{"compound": "Cd1 Cu1 Pd2", "space_group": "P4/mmm", "method": "r2SCAN meta-GGA", "formation energy [eV per atom]": -0.31}
{"compound": "Ca1 Ge1 Li2 O4", "space_group": "Pmn21", "method": "DFT (PBE)", "formation energy [eV per atom]": -2.25}